Computed values

r2SCAN run on GaRuNbO6 (P-1) finished: maximum atomic magnetic moment μ_max = 0.98 Bohr magnetons, μ_0M = 0.00 T, magnitude of the spin polarisation of the Fermi-level density of states = 7 %
r2SCAN run on ThFe2GeSi (I4mm) finished: density ρ = 8.66 g/cc, E_coh = 5.25 eV/atom, density of states at the Fermi level = 0.426 per eV per atom